At the PBEsol level, Zr2GeSiO8 (I-4) shows an electron effective mass m* of 1.59 m_0.
According to optB88-vdW, Ge$_2$Sc$_2$Se$_2$Te$_3$ (Cm) has an electron effective mass m* of 0.74 m_0.
At the r2SCAN level, MgLaLuO$_4$ (I4mm) (at 3 GPa) shows an electron effective mass m* of 0.55 m_0.
At the MS2 level, SnGe$_3$Te$_4$ (Cm) (remark: doubtful) shows an electron effective mass m* of 0.25 m_0.
According to PBE, Sc2InAlN4 (P2/m) has an electron effective mass m* of 0.52 m_0.
According to revPBE, a nanosheet of BiInSeTe$_2$ has an electron effective mass m* of 0.28 m_0.
According to PBE, beta-Ge$_3$N$_4$ (+2.25% [1$\bar{1}$00] uniaxial strain) has an electron effective mass m* of 0.20 m_0.
According to revPBE, RbAg$_3$O$_2$ (P$\bar{3}$m1) has an electron effective mass m* of 1.33 m_0.
According to r2SCAN, Pb2HfTiO6 (Fm-3m) (-1.2% uniaxial strain along [110]) (remark: doubtful) has an electron effective mass m* of 0.85 m_0.
According to PBEsol, CsF6Rb2Sc (No. 87) (+1.2% isotropic strain within the (110) plane) has an electron effective mass m* of 0.51 m_0.
At the PBEsol level, CdGa$_2$GeN$_4$ (I$\bar{4}$) (+1.5% biaxial strain in (001), no Poisson relaxation) shows an electron effective mass m* of 0.11 m_0.
At the PBEsol level, a sheet of MoSSe (+2% biaxial strain in its plane) shows an electron effective mass m* of 0.44 m_0.